DFT results

Calculations on Ag₂EuSrS₂F₂ in P4mm with DFT-r2SCAN yield a plasma frequency of 0.86 eV, a rms Fermi velocity of 1.33 ×10⁵ m/s, a resistivity times mean free path of 193 ×10⁻¹⁶ Ω m², a lowest plasma frequency of 0.65 eV, a highest plasma frequency of 0.94 eV and a resistivity times mean free path along best axis of 157 ×10⁻¹⁶ Ω m².

Calculations on Ga₄In₃Mg₂ in P1̄ with DFT-r2SCAN yield a plasma frequency of 6.12 eV, a rms Fermi velocity of 9.30 ×10⁵ m/s, a resistivity times mean free path of 13.0 ×10⁻¹⁶ Ω m², a lowest plasma frequency of 4.97 eV, a highest plasma frequency of 6.99 eV and a resistivity times mean free path along best axis of 10.5 ×10⁻¹⁶ Ω m².

Calculations on Co₂Ti₂Sc in P4/mbm with DFT-r2SCAN yield a plasma frequency of 2.43 eV, a rms Fermi velocity of 2.01 ×10⁵ m/s, a resistivity times mean free path of 17.9 ×10⁻¹⁶ Ω m², a lowest plasma frequency of 2.03 eV, a highest plasma frequency of 3.09 eV and a resistivity times mean free path along best axis of 11.1 ×10⁻¹⁶ Ω m².

With DFT-r2SCAN, we obtain for AuAg₄Pd₄ in I4/mmm a plasma frequency of 5.61 eV, a rms Fermi velocity of 7.73 ×10⁵ m/s, a resistivity times mean free path of 12.7 ×10⁻¹⁶ Ω m², a lowest plasma frequency of 5.45 eV, a highest plasma frequency of 5.70 eV and a resistivity times mean free path along best axis of 12.5 ×10⁻¹⁶ Ω m².

Calculations on V7Cr in I4/mmm with DFT-r2SCAN yield a plasma frequency of 6.04 eV, a rms Fermi velocity of 3.48 ×10⁵ m/s, a resistivity times mean free path of 4.99 ×10⁻¹⁶ Ω m², a lowest plasma frequency of 5.21 eV, a highest plasma frequency of 6.41 eV and a resistivity times mean free path along best axis of 4.35 ×10⁻¹⁶ Ω m².

Calculations on AlPd₂Zr₂ in P4/mbm with DFT-r2SCAN yield a plasma frequency of 3.66 eV, a rms Fermi velocity of 4.21 ×10⁵ m/s, a resistivity times mean free path of 16.3 ×10⁻¹⁶ Ω m², a lowest plasma frequency of 2.73 eV, a highest plasma frequency of 5.03 eV and a resistivity times mean free path along best axis of 9.29 ×10⁻¹⁶ Ω m².

Calculations on Ni₁₄WMg in P4/mmm with DFT-r2SCAN yield a plasma frequency of 2.92 eV, a rms Fermi velocity of 2.02 ×10⁵ m/s, a resistivity times mean free path of 16.3 ×10⁻¹⁶ Ω m², a lowest plasma frequency of 2.24 eV, a highest plasma frequency of 3.21 eV and a resistivity times mean free path along best axis of 14.2 ×10⁻¹⁶ Ω m².

With DFT-r2SCAN, we obtain for Mn₂HoGe₂ in I4/mmm a plasma frequency of 1.77 eV, a rms Fermi velocity of 1.96 ×10⁵ m/s, a resistivity times mean free path of 35.7 ×10⁻¹⁶ Ω m², a lowest plasma frequency of 1.61 eV, a highest plasma frequency of 2.04 eV and a resistivity times mean free path along best axis of 33.1 ×10⁻¹⁶ Ω m².

Calculations on Pt₇Rh₄Zr in P1̄ with DFT-r2SCAN yield a plasma frequency of 4.10 eV, a rms Fermi velocity of 2.81 ×10⁵ m/s, a resistivity times mean free path of 9.33 ×10⁻¹⁶ Ω m², a lowest plasma frequency of 3.27 eV, a highest plasma frequency of 5.02 eV and a resistivity times mean free path along best axis of 6.77 ×10⁻¹⁶ Ω m².

Calculations on Zr₄HfC₄ in I4/m with DFT-r2SCAN yield a plasma frequency of 3.34 eV, a rms Fermi velocity of 5.13 ×10⁵ m/s, a resistivity times mean free path of 23.5 ×10⁻¹⁶ Ω m², a lowest plasma frequency of 3.33 eV, a highest plasma frequency of 3.35 eV and a resistivity times mean free path along best axis of 22.3 ×10⁻¹⁶ Ω m².

With DFT-r2SCAN, we obtain for Os₃BaCs₂O₁₂ in R3̄m a plasma frequency of 1.14 eV, a rms Fermi velocity of 2.56 ×10⁵ m/s, a resistivity times mean free path of 99.9 ×10⁻¹⁶ Ω m², a lowest plasma frequency of 0.15 eV, a highest plasma frequency of 1.40 eV and a resistivity times mean free path along best axis of 67.2 ×10⁻¹⁶ Ω m².

Calculations on YbP₅ in P2₁/m with DFT-r2SCAN yield a plasma frequency of 1.10 eV, a rms Fermi velocity of 1.13 ×10⁵ m/s, a resistivity times mean free path of 69.9 ×10⁻¹⁶ Ω m², a lowest plasma frequency of 0.88 eV, a highest plasma frequency of 1.44 eV and a resistivity times mean free path along best axis of 47.3 ×10⁻¹⁶ Ω m².

Calculations on GaCo₂Zr₂ in Immm with DFT-r2SCAN yield a plasma frequency of 3.81 eV, a rms Fermi velocity of 3.67 ×10⁵ m/s, a resistivity times mean free path of 13.6 ×10⁻¹⁶ Ω m², a lowest plasma frequency of 2.94 eV, a highest plasma frequency of 4.37 eV and a resistivity times mean free path along best axis of 10.9 ×10⁻¹⁶ Ω m².

Calculations on ordered Mg₀.₇₅Zn₀.₂₅Au in P4/mmm with DFT-r2SCAN yield a plasma frequency of 8.13 eV, a rms Fermi velocity of 13.0 ×10⁵ m/s, a resistivity times mean free path of 9.97 ×10⁻¹⁶ Ω m², a lowest plasma frequency of 7.36 eV, a highest plasma frequency of 8.49 eV and a resistivity times mean free path along best axis of 9.23 ×10⁻¹⁶ Ω m².

With DFT-r2SCAN, we obtain for NbCoAl2 in P4/mmm a plasma frequency of 4.27 eV, a rms Fermi velocity of 5.01 ×10⁵ m/s, a resistivity times mean free path of 14.6 ×10⁻¹⁶ Ω m², a lowest plasma frequency of 2.58 eV, a highest plasma frequency of 4.90 eV and a resistivity times mean free path along best axis of 11.2 ×10⁻¹⁶ Ω m².

Calculations on Rh₆Sr₂As₅ in I4/mmm with DFT-r2SCAN yield a plasma frequency of 3.36 eV, a rms Fermi velocity of 4.33 ×10⁵ m/s, a resistivity times mean free path of 19.9 ×10⁻¹⁶ Ω m², a lowest plasma frequency of 2.63 eV, a highest plasma frequency of 3.67 eV and a resistivity times mean free path along best axis of 16.9 ×10⁻¹⁶ Ω m².

With DFT-r2SCAN, we obtain for VNi4Al5 in P4/mmm a plasma frequency of 4.09 eV, a rms Fermi velocity of 4.83 ×10⁵ m/s, a resistivity times mean free path of 14.6 ×10⁻¹⁶ Ω m², a lowest plasma frequency of 2.77 eV, a highest plasma frequency of 4.61 eV and a resistivity times mean free path along best axis of 11.6 ×10⁻¹⁶ Ω m².

With DFT-r2SCAN, we obtain for Al₄PdSr₂Si₃ in P4̄m2 a plasma frequency of 3.68 eV, a rms Fermi velocity of 6.82 ×10⁵ m/s, a resistivity times mean free path of 27.5 ×10⁻¹⁶ Ω m², a lowest plasma frequency of 1.12 eV, a highest plasma frequency of 4.43 eV and a resistivity times mean free path along best axis of 19.3 ×10⁻¹⁶ Ω m².

Calculations on In₂Rh₃V in P4/mmm with DFT-r2SCAN yield a plasma frequency of 2.80 eV, a rms Fermi velocity of 3.00 ×10⁵ m/s, a resistivity times mean free path of 21.0 ×10⁻¹⁶ Ω m², a lowest plasma frequency of 2.21 eV, a highest plasma frequency of 3.70 eV and a resistivity times mean free path along best axis of 14.0 ×10⁻¹⁶ Ω m².

Calculations on In₆La₅Ca in Cmmm with DFT-r2SCAN yield a plasma frequency of 3.04 eV, a rms Fermi velocity of 4.61 ×10⁵ m/s, a resistivity times mean free path of 28.2 ×10⁻¹⁶ Ω m², a lowest plasma frequency of 2.92 eV, a highest plasma frequency of 3.17 eV and a resistivity times mean free path along best axis of 25.6 ×10⁻¹⁶ Ω m².

Calculations on RhMgY in P6̄2m with DFT-r2SCAN yield a plasma frequency of 3.34 eV, a rms Fermi velocity of 4.21 ×10⁵ m/s, a resistivity times mean free path of 20.3 ×10⁻¹⁶ Ω m², a lowest plasma frequency of 3.34 eV, a highest plasma frequency of 3.35 eV and a resistivity times mean free path along best axis of 20.2 ×10⁻¹⁶ Ω m².

Calculations on PtRhSr₂N in P4/mmm with DFT-r2SCAN yield a plasma frequency of 2.40 eV, a rms Fermi velocity of 5.26 ×10⁵ m/s, a resistivity times mean free path of 48.4 ×10⁻¹⁶ Ω m², a lowest plasma frequency of 1.54 eV, a highest plasma frequency of 3.54 eV and a resistivity times mean free path along best axis of 23.4 ×10⁻¹⁶ Ω m².

With DFT-r2SCAN, we obtain for Fe₂NiS₄ in Fd3̄m a plasma frequency of 1.44 eV, a rms Fermi velocity of 1.78 ×10⁵ m/s and a resistivity times mean free path of 46.6 ×10⁻¹⁶ Ω m².

With r2SCAN+rVV10, we obtain for AgGe4Te5 in I4/mmm a plasma frequency of 3.83 eV, a rms Fermi velocity of 6.84 ×10⁵ m/s, a resistivity times mean free path of 23.9 ×10⁻¹⁶ Ω m², a lowest plasma frequency of 3.74 eV, a highest plasma frequency of 4.02 eV and a resistivity times mean free path along best axis of 21.9 ×10⁻¹⁶ Ω m².